First-principles data

Q: What does PET-OMAD-S (machine-learned potential) give for Ag5CuIn2 (Pmm2)?
A: The volume is 17.0 Å³ per atom.